compound, case, theory, remark, result
bilayer of α-In2Se3-type Ga2Se3 (fourfold side down) on α-In2Se3-type Ga2Se3 (fourfold side up) in AcBbA CbBaC stacking, "sites lettered from the bottom, anions in capitals", r2SCAN+rVV10, "not checked against measurements; rough, as the fitted sliding curve is poor", interlayer shear mode of rigid layers 12.3 cm⁻¹
antiparallel bilayer of WS2 in AbA CbC stacking, "sites lettered from the bottom, anions in capitals", optB86b-vdW, not checked against measurements, interlayer shear mode of rigid layers 12.7 cm⁻¹; wavenumber of the rigid-layer breathing mode 27.2 cm⁻¹